Calculated properties

r2SCAN+rVV10 predicts that RbMnCl3 (P4/mbm) (remark: not the ground state; doubtful: it includes the strain energy of another functional's geometry) has a formation energy of -1.96 eV/atom. As measured, RbMnCl3 (hexagonal, hexagonal BaTiO3 type, P63/mmc) has a formation enthalpy of -224.7 kcal/mol, or -1.949 eV/atom (298 K, solution calorimetry).
HSE predicts that Ca3InO (P63/mmc) (remark: doubtful: it includes the strain energy of another functional's geometry) has a formation energy of -1.40 eV/atom.
r²SCAN predicts that La3Co2Si2N3 (I4/mmm) has a formation energy of -1.22 eV/atom.
GGA-PBEsol predicts that MnCoPt4Ni8 (P-1) has a formation energy of -0.05 eV/atom.
r²SCAN predicts that FeCo2Ni2 (I4mm) has a formation energy of -0.03 eV/atom.
SevenNet-l3i5 (machine-learned potential) gives baddeleyite-type TaNO a formation energy of -1.94 eV/atom.
SevenNet-l3i5 (machine-learned potential) predicts that U4N4ICl3 (I4mm) has a formation energy of -1.58 eV/atom.
HSE predicts that Y4N2STe2 (C2/m) (remark: doubtful: it includes the strain energy of another functional's geometry) has a formation energy of -1.92 eV/atom.
GGA-PBEsol gives Nb2IrAl3 (P63/mmc) a formation energy of -0.62 eV/atom.
r²SCAN gives Ba2Au (Fd-3m) a formation energy of -0.56 eV/atom.
MS-B86bl predicts that Ru4Rh3 (P63/m) (remark: doubtful: it includes the strain energy of another functional's geometry) has a formation energy of 0.00 eV/atom.
r2SCAN+SOC gives YScCu (P4/nmm) (remark: doubtful: it includes the strain energy of another functional's geometry) a formation energy of -0.18 eV/atom.
r²SCAN gives Al2Si2O7 (P21/c) a formation energy of -3.12 eV/atom. Experiment gives Al2Si2O7 (metakaolinite) a formation enthalpy of -3341 kJ/mol (298 K).
HSE predicts that YZrGe (P4/nmm) (remark: doubtful: it includes the strain energy of another functional's geometry) has a formation energy of -0.83 eV/atom.
r2SCAN+SOC predicts that Nb3MoAl2C2 (P3m1) (remark: doubtful: it includes the strain energy of another functional's geometry) has a formation energy of -0.52 eV/atom.
PET-MAD-S 1.6 (machine-learned potential) predicts that HfTa5Mo6 (Immm) has a formation energy of -0.18 eV/atom.